r2SCAN+U predicts that Mn5MgO9F (No. 1) has a heat of formation of -2.11 eV per atom. r2SCAN+rVV10 predicts that Cr2GaTe4 (No. 227) has a ⟨V_Bader⟩(Ga) of 19.9 Å³, a ⟨V_Bader⟩(Cr) of 12.6 Å³ and a ⟨V_Bader⟩(Te) of 36.0 Å³. r²SCAN predicts that AlPt6Ni2 (No. 136) has a m(Ni) of 0.91 μB. r2SCAN+U predicts that VTiCrO6 (No. 102) has an occupation n_2p per O atom of 4.9 and a mean energy of the filled oxygen 2p states measured from the valence band edge of -3.65 eV. r²SCAN gives Pt5Se4 (P21/c) a density of states at the Fermi energy of 0.31 per eV per atom. r2SCAN+U gives FeZnP2O7 (No. 2) a conduction-band density-of-states effective mass of 0.59 m_e, a CB effective density of states at room temperature of 1.1e+19 cm^-3, a CB1–CB2 separation within the CBM spin channel of 0.32 eV, a valence band DOS mass of 26 m_e, an effective valence band density of states (300 K) of 3.3e+21 cm^-3 and a spacing between the uppermost valence band and the next one of like spin of 0.23 eV. r²SCAN gives ScPtSr2O6 (No. 225) an occupation n_5d per Pt atom of 7.2, a Pt 5d-band center vs. EF (occupied states) of -4.74 eV, an occupation n_3d per Sc atom of 1.3, a Sc 3d-band center vs. EF (occupied states) of -3.40 eV, an occupation n_2p per O atom of 5.0 and an O 2p-band center vs. EF (occupied states) of -2.81 eV. r2SCAN+rVV10 gives In8Bi3 (C2/m) a Bi 6p-band center vs. EF (occupied states) of -2.91 eV. r²SCAN gives Ir3NiCa2Si4 (No. 115) a ρλ along the worst axis of 34.0 ×10⁻¹⁶ Ω m². r²SCAN gives CrB-type YCo (Cmcm) an unscreened plasma frequency of 1.95 eV, a root mean square (RMS) electron velocity on the Fermi surface of 3.50 ×10⁵ m/s, a ρ·λ of 48.7 ×10⁻¹⁶ Ω m², a smallest intraband plasma frequency of 1.54 eV, an ωp,max of 2.23 eV and a ρλ product along the best axis of 38.5 ×10⁻¹⁶ Ω m². r2SCAN+rVV10 gives C13H7F4N (P21) an average volume per atom of 10.0 Å3/atom. r2SCAN+rVV10 predicts that La5Bi4S (Immm) has a DOS(EF) (with SOC) of 0.33 per eV per atom. r2SCAN shifted to the HSE06 gap gives Np3Cs4Si4O17 (No. 12) a computed offset of the absorption onset above the band gap of 0.00 eV, a direct-transition absorption onset at α = 10 × 10⁴ cm⁻¹ of 0.92 eV and a coefficient of direct absorption for 589 nm light of 2.7 per μm. r2SCAN+rVV10 shifted to the HSE06 gap predicts that SnAg2Se2S (No. 36) has a computed offset of the absorption onset above the band gap of 0.09 eV, a direct-transition absorption onset at α = 10 × 10⁴ cm⁻¹ of 1.85 eV, a coefficient of direct absorption for 589 nm light of 18 per μm and an ideal solar conversion efficiency of a 0.5 micron thick PV cell without phonon-assisted absorption of 24.9 %. r2SCAN+rVV10 gives Cs2RbAcCl6 (C2/m) an out-of-plane hole effective mass (⊥ ab) of 6.4 m_e, an effective mass of holes in the a direction of 9.7 m_e and a hole effective mass along the b axis of 10 m_e. r²SCAN predicts that ZnVTi2 (No. 123) has an ε2^inter(0.5 eV) of 72, an ε2^inter(0.75 eV) of 44, an ε2^inter(1 eV) of 24, an ε2^inter(1.25 eV) of 23, an ε2^inter(1.5 eV) of 24 and an ε2^inter(2 eV) of 18.